First-principles data

According to PBE, HfCrTiN3 in Imm2, #44 (remark: doubtful: it includes the strain energy of another functional's geometry) has a formation enthalpy of -1.42 eV per atom.